First-principles data

Calculations on a substitutional iron impurity at the titanium site (FeTi) in rhombohedral barium titanium oxide (sublattice concentration 1/7) with DFT (PBEsol) yield an a-axis length of 5.592 Å, a c of 6.856 Å, an average distance from the dopant site to its 6 nearest neighbors of 1.932 Å and a change in average atomic volume of -2.465 %.

Calculations on CdHfO3 (cadmium hafnate) (Cm) with DFT (PBE) yield an a-axis length of 13.88 Å, a lattice constant b of 3.305 Å and a c of 5.621 Å.

Calculations on a substitutional phosphorus impurity at the arsenic site (PAs) (next to 1 Be and 3 Ge) in BeGeAs2 (R3m) (sublattice concentration 1/14) with DFT-LDA yield an a-axis length of 3.782 Å, a c of 18.41 Å, an average distance from the dopant site to its 4 nearest neighbors of 2.324 Å and a change in average atomic volume of -0.883 %.

Calculations on a substitutional antimony impurity at the silicon site (SbSi) in ordered Ge0.5Si0.5O2 (Cmmm) (sublattice concentration 1/4) with DFT (PBE) yield an a-axis length of 6.347 Å, a lattice constant b of 6.332 Å, a c of 2.889 Å, an average distance from the dopant site to its 6 nearest neighbors of 2.042 Å and a change in average atomic volume of 8.399 %.